We ran r²SCAN + spin-orbit coupling on HfLa2Cs2S6 (C2/m, monoclinic) and found that its SOC-induced valence-band spin splitting is 0.00 meV, its spin-splitting parameter α of the valence band is 0.00 eV Å, its spin-orbit-induced spin splitting in the conduction band is 0.00 meV and its coefficient α of the linear-in-k spin splitting in the conduction band is 0.00 eV Å.

When Ba8RhIn2 (C2/m) is calculated with r²SCAN, the atomic volume is 43.0 Å^3/atom.

We ran r²SCAN on SnZnCu6 (P-6m2, hexagonal) and found that its spectral reflectance R(λ) at 450 nm is 52 %, its spectral reflectance R(λ) at 550 nm is 55 %, its spectral reflectance R(λ) at 633 nm is 78 % and its spectral reflectance R(λ) at 650 nm is 81 %.

We ran r²SCAN+U on CrMnYO5 (P2_1/c, monoclinic) and found that its atomic volume is 11.0 Å^3/atom.

We ran r²SCAN on cryolite-type ScNa3Cl6 and found that its electron effective mass is 17.00 m0.

We ran r²SCAN on AlTi (I4_1/amd, tetragonal) and found that its ⟨V_Bader⟩(Ti) is 13.0 Å³ and its ⟨V_Bader⟩(Al) is 19.5 Å³.

In the lab, GaCuSeS (I-42d) shows an optical gap of 1.92 eV (temperature not clearly stated, probably 77 K, absorption). When GaCuSeS (I2_12_12_1, orthorhombic) is calculated with r²SCAN, the calculated band gap E_g is 0.91 eV.

When Nb2FeMg2O8 (C2/c, monoclinic) is calculated with r²SCAN+U, the closest Nb–O contact distance is 1.83 Å, the closest Mg–O contact distance is 1.99 Å and the closest Fe–O contact distance is 2.05 Å.